Calculated properties

FeAsO3 (space group Pnma) was studied in r2SCAN+U with spin-orbit coupling, where its canting angle equals 0.50 ° and its weak moment per magnetic atom equals 0.044 μB. TlFeO3 (space group Pnma) was studied in r2SCAN+U with spin-orbit coupling, where its canting angle equals 0.58 ° and its weak moment per magnetic atom equals 0.047 μB. orthorhombic yttrium orthoferrite (space group Pnma) was studied in r2SCAN+U with spin-orbit coupling, where its canting angle equals 0.55 ° and its weak moment per magnetic atom equals 0.047 μB.